Simulation summary

formula; space group; case; measured; functional; remark; result
tetragonal ZnSnO₂; P4mm; -; -; r2SCAN+rVV10; doubtful; direction-averaged hole mass mh (harmonic mean) 1.012 m₀
ZnAl₂O₄ spinel; -; -1.5% (001) biaxial strain; -; DFT (PBE); doubtful; direction-averaged hole mass mh (harmonic mean) 0.897 m₀
wurtzite CdTe; P6₃mc; uniaxial strain ε = +1% along [11̄00]; unstrained CdTe (zincblende, F-43m): hole mass 0.63 m_e (300 K); DFT (PBEsol); -; "direction-averaged hole mass mh (harmonic mean) 0.165 m₀; elastic strain energy 0.384 meV per atom; applied uniaxial stress (σ > 0 for tension) 0.405 GPa"
hexagonal PbBeSSe; P6₃mc; -; -; r2SCAN meta-GGA; -; direction-averaged hole mass mh (harmonic mean) 0.367 m₀
CdMgC2S6; R-3; +0.5% biaxial strain in the (0001) plane; -; DFT (PBE); -; "direction-averaged hole mass mh (harmonic mean) 1.095 m₀; elastic strain energy 0.272 meV per atom; half-trace of the in-plane stress tensor (compression negative) 0.493 GPa"
orthorhombic SnGeSe₂; Pmc2₁; -; -; DFT (PBE); -; direction-averaged hole mass mh (harmonic mean) 0.348 m₀
trigonal GeBi₄Te₇; P3̄m1; -; -; DFT-LDA; -; direction-averaged hole mass mh (harmonic mean) 0.080 m₀
ZrSiC2; P63mc; -; -; DFT (PBE); -; direction-averaged hole mass mh (harmonic mean) 0.237 m₀
corundum-type Ga₂O₃; -; (0001)-plane biaxial strain: +1%, cell clamped out of plane; -; DFT (PBE); -; "direction-averaged hole mass mh (harmonic mean) 1.477 m₀; elastic strain energy 2.846 meV per atom; half-trace of the in-plane stress tensor (compression negative) 4.847 GPa"
monoclinic KNaPt₄Se₃S₃; Cm; +1.6% (001) biaxial strain; -; DFT (PBE); doubtful; direction-averaged hole mass mh (harmonic mean) 1.218 m₀
BiInGa2O6; P-3m1; -; -; DFT (PBEsol); -; direction-averaged hole mass mh (harmonic mean) 2.007 m₀
rhombohedral InAlO₃; R3; (0001)-plane biaxial strain: +2.25%, cell clamped out of plane; -; GLLB-SC; doubtful; direction-averaged hole mass mh (harmonic mean) 2.919 m₀
monoclinic CSi₂O₆; C2; -; -; vdW-DF-C09; -; "direction-averaged hole mass mh (harmonic mean) 3.106 m₀; Voigt–Reuss–Hill shear modulus 57.03 GPa; E_VRH 142.9 GPa"
Li3NO4; Pnma; -; -; DFT-LDA; doubtful; direction-averaged hole mass mh (harmonic mean) 4.517 m₀
orthorhombic MgGeO₂; Cmc2₁; uniaxial strain ε = +1.5% along [010]; -; DFT-LDA; -; direction-averaged hole mass mh (harmonic mean) 0.995 m₀
tetragonal Pb₂TiSiO₆; P4/mmm; -; -; DFT (PBEsol); -; direction-averaged hole mass mh (harmonic mean) 0.418 m₀
orthorhombic LiAlHf₂O₆; Pmm2; -; -; DFT (PBEsol); doubtful; direction-averaged hole mass mh (harmonic mean) 1.808 m₀
cubic Ag₃YBr₆; Fm3̄m; -; -; r2SCAN meta-GGA; -; direction-averaged hole mass mh (harmonic mean) 0.650 m₀
cubic Li₂O; Pn3̄m; -; -; DFT (PBEsol); -; direction-averaged hole mass mh (harmonic mean) 2.082 m₀
trigonal TiO₂; P3₁21; +1% [112̄0] uniaxial strain, lateral dimensions fixed; unstrained TiO2 (anatase, I41/amd): hole mass 0.8 m_e; PBE+U; doubtful; direction-averaged hole mass mh (harmonic mean) 1.732 m₀
orthorhombic Sc₃InN₄; Cmmm; +2% [001] uniaxial strain, lateral dimensions fixed; -; DFT-LDA; -; direction-averaged hole mass mh (harmonic mean) 0.395 m₀
monoclinic Cd₅S₃Se₂; Cm; +3% (001) biaxial strain; -; RPBE+D3; -; direction-averaged hole mass mh (harmonic mean) 0.259 m₀
monoclinic Mo₄Se₃S₅; Cm; -3.6% (100) biaxial strain; -; r2SCAN+rVV10; -; direction-averaged hole mass mh (harmonic mean) 1.076 m₀
LiInSe2; R-3m; -; -; DFT (PBEsol); doubtful; direction-averaged hole mass mh (harmonic mean) 0.542 m₀